Calculations on a Ga atom (bonded to 4 O and 1 H; to 5 O without the defect; 1.83 Å from the defect) at an O vacancy holding one H (charge -1; as H on metal; the missing O was bonded to 1 Ga and 3 Zn; nearest metals Zn at 1.6 Å, Zn at 2.2 Å, Zn at 2.2 Å, Ga at 2.3 Å and Zn at 3.3 Å) in amorphous Ga-Zn oxide (Ga:Zn = 1:5) with LAK on r²SCAN geometries (remark: such values missed their lab check; a learned potential made the glass; it may ionize in a larger cell; metals trap two of the electrons, and in HSE06 such forms are almost never as stable as charge +1) yield a C_Q (e²qQ/h) of ⁷¹Ga of -15.9 MHz.
With HSE06 on r²SCAN geometries, we obtain for a Ga atom (bonded to 5 O; 3.98 Å from the defect) at an O vacancy holding two H (charge +2; as one H on metal and a hydroxyl; the missing O was bonded to 2 Ga and 1 Zn; nearest metals Ga at 1.7 Å, Ga at 1.9 Å, Zn at 2.3 Å, Zn at 2.7 Å and Ga at 3.4 Å) in amorphous ternary oxide containing gallium and zinc in a mole ratio of 1 to 1 (remark: such values missed their lab check; a learned potential made the glass) a C_Q (e²qQ/h) of ⁷¹Ga of -23.1 MHz.
Calculations on a Ga atom (bonded to 4 O; 2.96 Å from the defect) at an O vacancy with one H 3.6 Å away (charge -1; as H on metal; the missing O was bonded to 1 Ga and 3 Zn; the metals nearest to the vacant site are Zn at 1.2 Å, Ga at 1.6 Å, Zn at 2.4 Å, Ga at 3.0 Å and Ga at 3.5 Å) in a-InGaZnO (In:Ga:Zn = 1:3:2) with HSE06 on r²SCAN geometries (remark: such values missed their lab check; a learned potential made the glass; metals trap two of the electrons, and in HSE06 such forms are almost never as stable as charge +1) yield a C_Q (e²qQ/h) of ⁷¹Ga of 23.0 MHz.
Calculations on a Ga atom (bonded to 4 O; 3.85 Å from the defect) at interstitial H (charge -1; as H on metal; nearest metals Ga at 1.6 Å, Zn at 1.9 Å, Ga at 3.0 Å, Ga at 3.2 Å and Ga at 3.2 Å) in amorphous Ga-Zn oxide (Ga:Zn = 5:1) with r2SCAN (remark: such values missed their lab check; a learned potential made the glass; usually not the lowest form at this charge) yield a C_Q (e²qQ/h) of ⁷¹Ga of 15.7 MHz and a quadrupolar asymmetry of 0.15.